First-principles data

Formula	Case	Theory	Remark	Wave number (harmonic) [1/cm]	Harmonic frequency ω of the deuterated analog (D for H) [1/cm]
amorphous SiO2 surface model (OH coverage = 4.1 nm⁻²)	band of the Si-O stretch of OH bonded to Hf and Si (one mode per cell) at the reacting site after the step O-H* + (O)2Hf(NEtMe)2* → (O)3Hf(NEtMe)* + HNEtMe (earlier: Hf(NEtMe)4 binds at O-H and loses NEtMe as HNEtMe, then the grafted group loses NEtMe as HNEtMe to another O-H), 1.5 nm² supercell	r2SCAN+rVV10	such values missed their lab check in r2SCAN+rVV10; one small patch, and a learned potential made the glass; the product may have lower forms	862	869